First-principles data

compound, space group, case, method, remark, substitution energy E_sub [eV]
dizirconium silicide, I4/mcm, "Na_Si center, substituted fraction x = 1/8", hybrid DFT (HSE06), -, 5.38
AuSiSr, P-6m2, "Sn_Si center, substituted fraction x = 1/8", DFT (r2SCAN), doubtful, -0.08
PbSnTe2, Amm2, "Sb_Sn center, substituted fraction x = 1/6", PET-OMat-S (machine-learned potential), doubtful: it includes the strain energy of another functional's geometry, 0.66
Si9Sn, Cm, "Al_Si center (site 4 of 5), substituted fraction x = 1/45", DFT (r2SCAN), doubtful, 0.59
MoNbS8V2, Imm2, "Cd_V center, substituted fraction x = 1/4", r²SCAN+D3(BJ), doubtful: it includes the strain energy of another functional's geometry, 4.53
CuGaY2, P4/mmm, "Li_Ga center, substituted fraction x = 1/8", DFT-PBEsol, -, 1.18
In3N6Sc2Y, Pmmm, "S_N center (next to 4 In and 2 Sc), substituted fraction x = 1/24", DFT-PBEsol, -, 0.34
TiAl3-type Pd3Ta, -, "Nb_Ta center, substituted fraction x = 1/9", hybrid DFT (HSE06), -, 0.26